Computed values

Within DFT-LDA, Zr3Ti3Te4 (Amm2) (remark: doubtful: it includes the strain energy of another functional's geometry) is found to have an energy of mixing from Zr3Te2 and Ti3Te2 in the I4/mmm structure of 39.18 meV/atom.